Simulation summary

clean (110) facet of Mo, AlCl3 adsorbed, 1.12 nm² supercell; r2SCAN+rVV10; d<sub>min</sub>(Al_molecule–Mo_surface) 2.58 Å; d<sub>min</sub>(Cl_molecule–Mo_surface) 2.59 Å; largest relative Al–Cl bond length change (elongation) in the adsorbed molecule 19 %; adsorbate net charge from Bader analysis -0.57 e
clean (100) surface of TiN, MoCl5 adsorbed on a full inhibitor layer of benzaldehyde (bound by benzaldehyde → benzaldehyde*; 2.2 per nm²), less one molecule per cell,, 1.78 nm² supercell; rev-vdW-DF2//r2SCAN+rVV10 (remark: not checked against measurements; its electronic state is in doubt; the inhibitors move aside, over an unknown barrier); molecular adsorption energy (negative if bound) -5.00 eV
amorphous HfO2 with 6.7 OH per nm², reaction SiH3(nBu) → SiH2(nBu)* + H* (with one of the surface's OH pulled off it and onto the Si in the product's settled form, so that the unit has no bond to the surface; SiH3(nBu) = butylsilane), 1.19 nm² cell, gas at 10 Pa; transition-state theory on ωB97M-V//r2SCAN+rVV10 (remark: r2SCAN+rVV10 missed its lab check on sticking probabilities; one patch of a glass that a learned potential made; with estimated vibrations); log10 of the forward rate constant from the adsorbed state (s⁻¹) at 250 °C 1.9
dried amorphous SiO<sub>2</sub> surface exposing strained Si sites (free OH density 1.4 nm⁻²), reaction Hf(MeCp)2Me(OMe) → Hf(MeCp)2(OMe)* + Me* (opening one of the surface's Si-O bonds; Hf(MeCp)2Me(OMe) = methoxo(methyl)bis(methylcyclopentadienyl)hafnium), 1.45 nm² supercell; optB88-vdW//r2SCAN+rVV10 (remark: r2SCAN+rVV10 missed its lab check on barriers; a higher saddle may lie on the way; one patch of a glass that a learned potential made; the slab has a lower form); reaction barrier from the adsorbed state 0.95 eV; apparent activation energy relative to the separated reactants -1.31 eV
clean (111) facet of Cu, reaction Ru(EtCp)(dmpd) → C14H19Ru* + H* (by C-H scission; Ru(EtCp)(dmpd) = (2,4-dimethylpentadienyl)(ethylcyclopentadienyl)ruthenium) at a full inhibitor layer of butanethiol (bound by BuSH → C4H9S* + ½ H2; 6.1 per nm²), less one molecule per cell,, 1.48 nm² supercell; optB88-vdW//r2SCAN+rVV10 (remark: not checked against measurements; a product has no bond to the surface, and might desorb); E(adsorbed products) − E(separated reactants) 0.52 eV
(0001) face of ruthenium with atomic oxygen adsorbed in one of every four hcp hollows (2×2 periodicity), reaction HfCl4 → HfCl3* + Cl* at a full inhibitor layer of aniline (bound by aniline → C6H6N* + ½ H2; 4.0 per nm²), less one molecule per cell,, 1.76 nm² supercell; optB88-vdW//r2SCAN+rVV10 (remark: not checked against measurements); E(adsorbed products) − E(separated reactants) -2.36 eV
clean (110) facet of W, reaction [C4H9S]* + HfCl4 → Cl* + [C4H9S]HfCl3 at a full inhibitor layer of butanethiol (bound by BuSH → C4H9S* + ½ H2; 6.1 per nm²), 1.48 nm² supercell; r2SCAN+rVV10 (remark: not checked against measurements; the top may be a constrained point on the way into the layer); apparent activation energy relative to the separated reactants 3.58 eV
amorphous Al2O3 with 7.2 OH per nm², reaction Ru(acac)2(CO)2 → Ru(acac)2(CO)* + CO (Ru(acac)2(CO)2 = bis(acetylacetonato)dicarbonylruthenium), 2.22 nm² cell; r2SCAN+rVV10 (remark: this method missed its lab check on barriers; a higher saddle may lie on the way; an unconfirmed saddle; one patch of a glass that a learned potential made; the slab has a lower form); reaction barrier from the adsorbed state 2.09 eV; apparent activation energy relative to the separated reactants 0.61 eV